Computed values

optB88-vdW//rev-vdW-DF2 gives CH3Br adsorbed on C54-TiSi2(111) with Si termination (remark: the same calculation in rev-vdW-DF2 missed its lab check) an adsorption energy ΔE_ads (exothermic negative) of -0.43 eV and an E_form (ref. CH4(g), HBr(g), H2(g)) of 0.30 eV.

harmonic transition-state theory on rev-vdW-DF2 gives *SiI3 → *SiI2 + *I on TaSi2(10-12) (Si-terminated) (remark: this method missed its lab check on barriers; the surface itself rearranges) a base-10 logarithm of the per-site reverse rate constant in s⁻¹ at 300 °C and unit coverages of 8.1.

optB88-vdW//rev-vdW-DF2 predicts that Pt(CH2)(CH3)2Cp adsorbed on Si-terminated PtSi(011) (axes b < a < c) (remark: the same calculation in rev-vdW-DF2 missed its lab check) has a formation energy referenced to solid Pt and gas-phase CH4 and H2 of 6.81 eV.

transition-state theory on PBEsol with r²SCAN+rVV10's prefactor gives a single Mo adatom at a close-packed step on the W(110) surface (remark: the same calculation in r2SCAN+rVV10 missed its lab check on barriers) a hopping rate per path along the step edge, at its foot, at 25 °C of 0.26 s⁻¹, a hopping rate per path along the step edge, at its foot, at 100 °C of 110 s⁻¹, a hopping rate per path along the step edge, at its foot, at 250 °C of 110000 s⁻¹ and a hopping rate per path along the step edge, at its foot, at 400 °C of 5.1e+06 s⁻¹.

PBEsol on r²SCAN+rVV10 geometries gives free-standing rs-MgO(110) (bulk space group Fm-3m, thickness of 10 cation layers) (2×2 lateral supercell (A = 50 Å²), top and bottom surfaces each carrying 5 HF) (remark: not checked against measurements) a surface energy (mean of both faces, relative to the crystal and free HF at 0 K) of -1.6 J m⁻², an energy relative to the bulk rock salt (Fm-3m) phase and free HF at 0 K of -247.0 meV per cation and a binding energy per adsorbed HF relative to the pristine film (negative for favorable binding) of -2.452 eV.

r²SCAN + T-matrix and Boltzmann transport gives the F(O) defect in c-In2O3 (1E20 defects/cc, defect charge +1, free-carrier scattering off) (remark: this method missed its lab check on dopants that give free carriers; the defect's scattering is probably a little low; the change in the bonds probably reaches beyond the atoms calculated) a decrease in the lattice contribution to the thermal conductivity at 300 K of 2.7 % and an added lattice thermal resistivity Δ(1/κ_L) at 300 K of 2.1 m K/kW.

HSE06 on r²SCAN+rVV10 geometries predicts that TiO2:Hf (α-PbO2 structure, 2 Hf_Ti in the 8-f.u. cell) (single quasirandom atomic arrangement, relaxed to σ_ij = 0) (remark: the same calculation in r2SCAN+rVV10 missed its lab check; these methods wrongly put other TiO2 phases below rutile; the α-PbO2-type cell's phonons weren't tested) has a total energy with respect to the rutile phase of -32.2 meV per formula unit.

scalar-relativistic PBE0 predicts that a free pair of neutral manganese and krypton atoms (state: lowest found, energy reference: free atoms) (remark: not checked against measurements) has an E_int at R = 0.6 Å of 844.1 eV, an E_int at R = 0.7 Å of 503.4 eV, an E_int at R = 0.8 Å of 305.7 eV, an E_int at R = 0.9 Å of 187.9 eV, an E_int at R = 1 Å of 119.4 eV and an E_int at R = 1.1 Å of 77.79 eV.